Computed values

| Crystal | Space group | System | Method | Remark | Result |
|---|---|---|---|---|---|
| TiAl3 (titanium trialuminide) | I4/mmm, tetragonal | cleavage along the (101) plane, D022 structure, cut plane spacing 0.87 Å, both fracture faces Al-terminated | r2SCAN | - | broken-bond density 55.8 per nm²; longitudinal modulus along the plane normal 225 GPa |
| HfSi2 | Cmcm | cleavage on the (100) plane, C49 structure, axes c < a < b, a cut that shares one atomic plane's atoms between the two sides, with 1 Hf and 1 Si per cell outermost on one side and 1 Hf and 3 Si per cell on the other | r2SCAN | this cut was chosen for its relaxed work, and a flat one may break fewer bonds | broken-bond density 37.6 per nm² |
| Si (silicon) | P63/mmc, hexagonal | cleavage along the (10-10) plane, hex-diamond structure, cleavage through the 2.21 Å gap between atomic planes | r2SCAN | - | broken-bond density 8.2 per nm²; longitudinal modulus along the plane normal 200 GPa |
| ZrB2 (zirconium diboride) | P6/mmm, hexagonal | cleavage along the (10-11) plane, AlB2 prototype, cleavage between planes spaced 1.45 Å, both surfaces ending in B | r2SCAN | - | broken-bond density 49.2 per nm²; longitudinal modulus along the plane normal 584 GPa |